DFT results

Al on Si's site with added H near the interface of nitrided SiO2 on the polar faces of 4H-SiC, 5.8 Å into the 4H-SiC from interface 1, the Si face, (0001), of 4H-SiC against nitrided SiO2 by HISS (remark: one site in one model; shallow levels aren't counted) -> most stable defect charge state at the valence-band edge of 4H-SiC 1 e, thermodynamically stable charge state with the Fermi level at the 4H-SiC CBM -2 e